[vdW-DF2] Tl2ReBr6 (C2/m), ultrathin sheet, number of layers: 2 (remark: not the ground state): net magnetic moment = 0.33 μB/atom